{"formula": "PbSiBiSb", "sg": "#160", "xc": "DFT-LDA", "elastic modulus C13 [GPa]": 26.87, "elastic modulus C33 [GPa]": 97.99, "elastic modulus C44 [GPa]": 6.41, "Hill-averaged Poisson ratio": 0.351}